First-principles data

HSE06+D3(BJ) gives Cl substituting for Se (site 4 of 6) in HfZr3Se6Te2 in Cm (1 in 24) (remark: doubtful: it includes the strain energy of another functional's geometry) a substitution energy of -0.23 eV.
PBEsol gives SrLa₂Sn₂ in P4/mbm, tetragonal an energy of formation of -0.69 eV per atom.
r2SCAN predicts that the Ca₃Pd₂In₃Ge(101̄0) surface in P6̄2m, hexagonal (t_film = 19.7 Å) has a mean distance to the nearest neighbour of 2.882 Å, a distance between the film's outermost nuclei of 18.28 Å and a shortest distance between two atoms of 2.710 Å.
PBEsol predicts that the Co₄PtNi₈(110) surface in C2/m, monoclinic (t_film = 9.6 Å) has a calculated band gap of 0.00 eV.